- La2Si2O7 (amorphous), reaction La-O + HF → La-F + H-O of one molecule with one La-O bond, lowest obtained in a survey of bonds of the same type: rev-vdW-DF2 on r2SCAN+rVV10 geometries (remark: the same calculation in r2SCAN+rVV10 missed its lab check on reaction energies; a learned potential made the glass; the search is unsure in glasses with a metal; the attacked bond doesn't fully break) reaction energy (from the free gas and the empty glass, negative if favourable) -2.45 eV
- antipolar orthorhombic (Pbca) ZrO2 with La on 6.25% of the cation sites and compensating vacancies on 1.56% of the O sites, with the dopants filling adjacent cation planes in turn, normal to the polar phase's b axis, supercell of Zr30La2O63, σij = 0 for all components: DFT-PBEsol (remark: not checked against measurements) energy relative to the polar Pca21 phase -8.9 meV per formula unit
- RhAl(110)/O/RhAl(110) sandwich (CsCl-type RhAl, 8 O atoms per nm²), stacking from bottom to top, close-packed rows parallel: RPBE (remark: the same calculation in r2SCAN missed its lab check; an idealized interface; the parted faces rebuild; a lower structure may exist) work of separation (at the weakest cut) 1.61 J/m²
- bare W(110), reaction Mo(C6H6)2 → C12H11Mo* + H* (by C-H scission) at a full inhibitor layer of butanethiol (bound by BuSH → C4H9* + S* + ½ H2; 2.7 per nm²), less one molecule per cell,, 1.48 nm² cell, gas at 10 Pa: transition-state theory on optB88-vdW//r2SCAN+rVV10 (remark: not checked against measurements; a higher saddle may lie on the way; a spectator ligand has slipped on or left its metal; a structure isn't fully relaxed; an unconfirmed saddle; the inhibitors move aside, over an unknown barrier; with estimated vibrations) log10 of the reaction probability per collision (250 °C) 0.0
- polar Pca2₁ Hf0.5Zr0.5O2 containing Be on 3.12% of cation sites together with compensating O-site vacancies on 1.56% of O sites, 0 GPa, Zr16Hf15BeO63 quasirandom supercell, single configuration, single domain, 1-axis on the long axis, 3-axis on the polarization vector as defined from cubic fluorite: DFT-r2SCAN (remark: not checked against measurements) elastic constant C44 85 GPa, elastic constant C55 76 GPa, elastic constant C66 113 GPa
- half-Heusler NiZnSb, r²SCAN geometry: HSE06 + Boltzmann transport with a constant relaxation time (remark: the same calculation in r2SCAN missed its lab check on Hall coefficients for a constant mean free path) ordinary weak-field Hall coefficient at 295 K (negative if electron-like) 1.36 ×10⁻¹⁰ m³/C
- bilayer of GaSe-type In2SSe (S-In-In-Se from the bottom) on InSe in AbbA AbbA stacking, site order bottom to top, uppercase = anion, coherently strained layers: HSE06-D3(BJ) on r2SCAN+rVV10 geometries (remark: not checked against measurements) electrostatic potential step (vacuum above minus below) 204.2 mV
- the aqueous reaction CH3C(O)OOH + Si(OH)(GeH3)2(SiH3) → CH3COOH + Si(OH)(GeH3)2(OSiH3), undissociated molecules at 1 mol/L in pure water, no explicit solvent: LC-ωPBE-D3(BJ)/SMD//B3LYP-D4 (remark: checked against only a few measurements) Gibbs energy of reaction at 25 °C -512.0 kJ/mol
- oxygen vacancy near the a-Al2O3/a-In3GaZn2O8 interface, 4-coordinated site (all Al) in amorphous Al2O3, 3.3 Å away from interface 1: DFT-r2SCAN (remark: one site in one model; one charge is only metastable; not converged with the cell's size; a lower structure may be missing; the same calculation in HSE06 missed its lab check) transition level above valence band of amorphous In3GaZn2O8 (+2/0) 2.95 eV
- low-density a-InGaZnO4 model with ρ = 5.24 g·cm⁻³, Zn atom (bonded to 3 O; 2.33 Å from the defect) at interstitial H (charge -1; as a hydroxyl; nearest metals Zn at 2.3 Å, Zn at 2.6 Å, In at 2.9 Å, In at 3.0 Å and In at 3.3 Å): DFT-r2SCAN (remark: such values missed their lab check; a learned potential made the glass; metals trap two of the electrons, and in HSE06 such forms are almost never as stable as charge +1) quadrupole coupling C_Q of ⁶⁷Zn 54.2 MHz, field-gradient asymmetry η 0.29
- α-PbO2-type TiO2 with 7 Ge for Ti in 8 formula units, one quasi-random cell, stress-free, space group C2: r2SCAN+rVV10 (remark: not checked against measurements; the α-PbO2-type cell's phonons weren't tested) mean bond length of Ge 1.893 Å, effective coordination number of Ge 5.9, mean bond length of Ti 1.938 Å, effective coordination number of Ti 5.8
- the aqueous cleavage of the Si-N bond of Si(OSiH3)(NH2)2-NHSiH3 (a cluster model of silicon oxynitride) by HF2⁻, 3 further explicit waters, etchant at 1 mol/L, associative path: B3LYP-D4/C-PCM (remark: this method missed its lab check; probably overstates the barrier, as another protonated group would leave first; ωB97M-V's Si-N barriers are far below those from measured etch rates) Gibbs energy rise at 25 °C (between the two points that set ωB97M-V's barrier) 72.7 kJ/mol
- gas-phase dissociation SiMe3(tBu) → SiMe3 + tBu: r2SCAN-D4//ωB97X-D3(BJ) (remark: not checked against measurements) bond dissociation energy at 0 K 3.10 eV
- amorphous In-Ga oxide (In:Ga = 2:1), In atom (bonded to 4 O; 2.48 Å from the defect) at an O vacancy holding two H (charge +2; as one H on metal and a hydroxyl; the missing O was bonded to 3 In and 1 Ga; nearest metals In at 2.1 Å, Ga at 2.1 Å, In at 2.4 Å, In at 2.6 Å and In at 3.3 Å): LAK on r2SCAN geometries (remark: such values missed their lab check, which had only other elements; a learned potential made the glass) quadrupole coupling C_Q of ¹¹⁵In -209 MHz
- isolated neutral Zn–Br diatomic system, lowest electronic state found, interaction energy divided by the bare nuclear Coulomb repulsion: scalar-relativistic r2SCAN (remark: not checked against measurements) screening function (1.2 Å apart) 0.00343, screening function (1.3 Å apart) 0.00234, screening function (1.4 Å apart) 0.00155, screening function (1.5 Å apart) 0.000973, screening function (1.6 Å apart) 0.000557, screening function (1.8 Å apart) 4.78e-05
- isolated neutral Mg–Cr diatomic system, zero of energy at infinitely separated atoms, lowest electronic state obtained: scalar-relativistic CCSD(T) (remark: not checked against measurements) interaction energy (1 Å apart) 64.43 eV, interaction energy (1.1 Å apart) 42.14 eV, interaction energy (1.2 Å apart) 27.92 eV, interaction energy (1.3 Å apart) 19.20 eV, interaction energy (1.4 Å apart) 13.36 eV, interaction energy (1.5 Å apart) 9.477 eV